| Crystal | Case | Functional | Remark | Result |
|---|---|---|---|---|
| N_O accompanied by added F near the interface of an a-SiO$_2$ layer on a-InGaZnO$_4$ (model #2) | d$_{int}$ = 1.5 Å (in a-InGaZnO$_4$, from interface #1) | HSE06 | one site in one model; includes a wider rearrangement of the stack; not checked against measurements | binding energy (positive if bound) relative to a free F atom (charge +2 before and after) 3.79 eV; binding energy (positive if bound) relative to a free F atom (charge +1 before and after) 3.01 eV; binding energy (positive if bound) relative to a free F atom (charge 0 before and after) 3.79 eV; binding energy (positive if bound) relative to a free F atom (Fermi level at mid-gap of amorphous InGaZnO4) 3.46 eV; binding energy (positive if bound) relative to a free F atom (Fermi level at the CBM of amorphous InGaZnO4) 3.79 eV |
| Si dangling bond (backed by three O) with added F near the interface of SiO2 on Si(001) (model 4) | d$_{int}$ = 3.8 Å (in a-SiO$_2$, from interface #1) | HSE06 | one site in one model; the site was built around H, so may be tight; a lower structure may be missing; not checked against measurements | binding energy (positive if bound) relative to a free F atom (charge 0 before and after) 6.93 eV; binding energy (positive if bound) relative to a free F atom (Fermi level at the VBM of Si) 5.67 eV; binding energy (positive if bound) relative to a free F atom (Fermi level at mid-gap of Si) 6.23 eV; binding energy (positive if bound) relative to a free F atom (Fermi level at the CBM of Si) 6.79 eV |
| substitutional carbon (C_O) with additional fluorine near the a-Al$_2$O$_3$/a-InGaZnO$_4$ heterointerface | d$_{int}$ = 1.2 Å (in a-InGaZnO$_4$, from interface #1) | r2SCAN | one site in one model; includes a wider rearrangement of the stack; not checked against measurements | binding energy (positive if bound) relative to a free F atom (charge +2 before and after) 4.08 eV; binding energy (positive if bound) relative to a free F atom (charge +1 before and after) 3.91 eV |
| oxygen vacancy with incorporated fluorine near the interface between amorphous HfO$_2$ and the amorphous InGa$_3$Zn$_2$O$_8$ beneath it | d$_{int}$ = 1.4 Å (in a-InGa$_3$Zn$_2$O$_8$, from interface #1) | HSE06 | one site in one model; includes a wider rearrangement of the stack; a lower structure may be missing; not checked against measurements | binding energy (positive if bound) relative to a free F atom (Fermi level at the VBM of amorphous InGa3Zn2O8) 1.15 eV; binding energy (positive if bound) relative to a free F atom (Fermi level at mid-gap of amorphous InGa3Zn2O8) 2.58 eV; binding energy (positive if bound) relative to a free F atom (Fermi level at the CBM of amorphous InGa3Zn2O8) 4.01 eV |
| an As dangling bond (backed by one As, one Ga and one In) with added F near the interface of Al2O3 on As-terminated In0.5Ga0.5As(001) | 0.9 Å into the In0.5Ga0.5As from interface 1, the upper As-terminated (001) face of In0.5Ga0.5As against Al2O3 | HISS | one site in one model; the carrier is trapped on other atoms nearby; the site was built around H, so may be tight; a lower structure may be missing; the passivant doesn't stay bonded at the defect; the defect moves or rebonds away from this site; not checked against measurements | binding energy (positive if bound) relative to a free F atom (charge 0 before and after) 4.88 eV; binding energy (positive if bound) relative to a free F atom (Fermi level at the VBM of In0.5Ga0.5As) 4.91 eV |
| oxygen vacancy with incorporated fluorine near the interface between amorphous HfO$_2$ and the amorphous InGaZnO$_4$ beneath it | d$_{int}$ = 1.9 Å (in a-HfO$_2$, from interface #1) | r2SCAN | one site in one model; includes a wider rearrangement of the stack; a lower structure may be missing; not checked against measurements | binding energy (positive if bound) relative to a free F atom (Fermi level at the VBM of amorphous InGaZnO4) 2.88 eV; binding energy (positive if bound) relative to a free F atom (Fermi level at mid-gap of amorphous InGaZnO4) 3.63 eV; binding energy (positive if bound) relative to a free F atom (Fermi level at the CBM of amorphous InGaZnO4) 4.39 eV |
| oxygen vacancy with incorporated fluorine near the interface between amorphous Al$_2$O$_3$ and the amorphous In$_3$GaZn$_2$O$_8$ beneath it | d$_{int}$ = 0.4 Å (in a-Al$_2$O$_3$, from interface #2) | r2SCAN | one site in one model; includes a wider rearrangement of the stack; not checked against measurements | binding energy (positive if bound) relative to a free F atom (charge +1 before and after) 6.56 eV |
| near-interfacial C DB (three back bonds to Si) with added F in a stack of SiO$_2$ on {0001}-oriented 4H-SiC | 0.9 Å deep in 4H-SiC, interface 2, C-face (000-1) 4H-SiC/SiO$_2$ | HSE06 | one site in one model; the site was built around H, so may be tight; a lower structure may be missing; not checked against measurements | binding energy (positive if bound) relative to a free F atom (charge 0 before and after) 3.33 eV; binding energy (positive if bound) relative to a free F atom (Fermi level at the VBM of 4H-SiC) 3.33 eV; binding energy (positive if bound) relative to a free F atom (Fermi level at mid-gap of 4H-SiC) 3.33 eV; binding energy (positive if bound) relative to a free F atom (Fermi level at the CBM of 4H-SiC) 2.06 eV |